{"formula": "gaseous PF2", "case": "name: phosphorus difluoride", "xc": "ωB97X-D3(BJ)", "ZPE [eV]": 0.130}
{"formula": "gaseous CrOF2⁻", "case": "quartet, anion of: difluorooxochromium", "xc": "ωB97X-D3(BJ)", "ZPE [eV]": 0.165}
{"formula": "gaseous AlH3(CO)⁺", "case": "doublet, in loosely held pieces, cation of: carbonyltrihydridoaluminium", "xc": "ωB97X-D3(BJ)", "ZPE [eV]": 0.752, "ω_min (harmonic) [1/cm]": 186, "ω_max (harmonic) [1/cm]": 4110}
{"formula": "gaseous Ti(C5Me5)(OMe)3⁻", "case": "doublet, anion of: trimethoxo(pentamethylcyclopentadienyl)titanium", "xc": "ωB97X-D3(BJ)", "ZPE [eV]": 9.423}
{"formula": "gaseous BH3(PMe3)", "case": "name: trihydrido(trimethylphosphine)boron", "xc": "ωB97X-D3(BJ)", "ZPE [eV]": 3.940}
{"formula": "gaseous HfCp2(OH)2⁺", "case": "doublet, cation of: bis(cyclopentadienyl)dihydroxohafnium", "xc": "ωB97X-D3(BJ)", "ZPE [eV]": 5.271}
{"formula": "gaseous TiCl(NH2)⁻", "case": "doublet, anion of: amidochlorotitanium", "xc": "ωB97X-D3(BJ)", "ZPE [eV]": 0.646, "ω_min (harmonic) [1/cm]": 70, "ω_max (harmonic) [1/cm]": 3658}
{"formula": "gaseous Mo(NtBu)2H2", "case": "name: bis(tert-butylimido)dihydridomolybdenum", "xc": "ωB97X-D3(BJ)", "ZPE [eV]": 7.335}
{"formula": "gaseous RhH(PF3)⁺", "case": "doublet, cation of: hydrido(trifluorophosphine)rhodium", "xc": "ωB97X-D3(BJ)", "ZPE [eV]": 0.499, "ω_min (harmonic) [1/cm]": 145, "ω_max (harmonic) [1/cm]": 2278}
{"formula": "gaseous YOBr⁻", "case": "doublet, anion of: bromooxoyttrium", "xc": "ωB97X-D3(BJ)", "ZPE [eV]": 0.072}
{"formula": "gaseous V(O)H2⁻", "case": "triplet, anion of: dihydridooxovanadium", "xc": "ωB97X-D3(BJ)", "ZPE [eV]": 0.330}
{"formula": "gaseous AlH(iBu)⁺", "case": "singlet, cation of: hydrido(isobutyl)aluminium", "xc": "ωB97X-D3(BJ)", "ZPE [eV]": 3.491}
{"formula": "gaseous PH(SiH3)", "case": "name: hydrido(silyl)phosphorus", "xc": "ωB97X-D3(BJ)", "ZPE [eV]": 0.896, "ω_min (harmonic) [1/cm]": 194, "ω_max (harmonic) [1/cm]": 2424}
{"formula": "gaseous BBr3⁺", "case": "doublet, cation of: boron tribromide", "xc": "ωB97X-D3(BJ)", "ZPE [eV]": 0.158}
{"formula": "gaseous P(O)H⁻", "case": "doublet, anion of: hydridooxophosphorus", "xc": "ωB97X-D3(BJ)", "ZPE [eV]": 0.248}
{"formula": "gaseous SiCl2Br⁻", "case": "singlet, anion of: bromodichlorosilyl radical", "xc": "ωB97X-D3(BJ)", "ZPE [eV]": 0.101}